compound & symmetry & case & method & remark & result \\
\hline
TiTaNiCu2 & P4/nmm & -3.6% biaxial strain in the (110) plane & DFT (r2SCAN) & - & DOS near E$_{F}$ (about ±0.2 eV) 0.505 states/eV per atom; strain-induced change in total energy 41.90 meV/atom; average in-plane stress (σ$_{xx}$ + σ$_{yy}$)/2 (tensile > 0) -14.18 GPa \\
monoclinic ordered Ta$_{0.25}$Nb$_{0.75}$As$_{0.5}$P$_{0.5}$ & C2, No. 5 & +1.5% equibiaxial strain in (001) & DFT-PBEsol & - & DOS near E$_{F}$ (about ±0.2 eV) 0.155 states/eV per atom; strain-induced change in total energy 9.354 meV/atom; average in-plane stress (σ$_{xx}$ + σ$_{yy}$)/2 (tensile > 0) 6.152 GPa \\
tetragonal HfCuIr$_{2}$Co$_{2}$Al$_{2}$ & P$\bar{4}$m2, No. 115 & - & BLYP & - & DOS near E$_{F}$ (about ±0.2 eV) 0.369 states/eV per atom \\
tetragonal TaRhCo$_{2}$ & P4/mmm, No. 123 & - & revTPSS & - & DOS near E$_{F}$ (about ±0.2 eV) 0.727 states/eV per atom; average electron speed at the Fermi level 3.309 10⁵ m/s \\
trigonal Mo$_{3}$Co$_{4}$Sn$_{2}$ & P$\bar{3}$m1, No. 164 & - & HISS & - & DOS near E$_{F}$ (about ±0.2 eV) 0.331 states/eV per atom; spin polarization near the Fermi level 20.76 %; maximum local spin moment 1.832 μB \\
orthorhombic Co$_{2}$Cu$_{4}$AgAl & Pmm2, No. 25 & - & OFR2 & - & DOS near E$_{F}$ (about ±0.2 eV) 0.647 states/eV per atom; spin polarization near the Fermi level -48.04 %; maximum local spin moment 1.470 μB \\
trigonal ScTiPbN & P$\bar{3}$m1, No. 164 & in the ScTiSnN lattice & DFT-PBEsol & - & DOS near E$_{F}$ (about ±0.2 eV) 0.440 states/eV per atom; G$_{VRH}$ 84.82 GPa; modulus of elasticity (Hill average) 213.4 GPa; C$_{11}$ 276.7 GPa; C$_{12}$ 103.5 GPa; C$_{13}$ 75.64 GPa \\
orthorhombic Ru$_{5}$Ir & Amm2, No. 38 & in the Fe$_{5}$Ir lattice & hybrid DFT (HSE06) & - & DOS near E$_{F}$ (about ±0.2 eV) 0.428 states/eV per atom \\
orthorhombic HfAlGe & Cmcm, No. 63 & - & DFT (LDA) & - & DOS near E$_{F}$ (about ±0.2 eV) 0.429 states/eV per atom \\
hexagonal In$_{3}$AuAl$_{3}$Ge$_{2}$ & P$\bar{6}$2m, No. 189 & - & MS1 & doubtful & DOS near E$_{F}$ (about ±0.2 eV) 0.350 states/eV per atom \\
tetragonal Ta$_{4}$Pt$_{5}$Pd & P4/mmm, No. 123 & uniaxially strained by +3% along [100] & DFT (r2SCAN) & - & DOS near E$_{F}$ (about ±0.2 eV) 0.662 states/eV per atom; uniaxial stress (tension positive) 7.449 GPa \\
monoclinic Sc$_{2}$TaC$_{2}$ & C2/c, No. 15 & - & DFT (r2SCAN) & - & DOS near E$_{F}$ (about ±0.2 eV) 0.356 states/eV per atom \\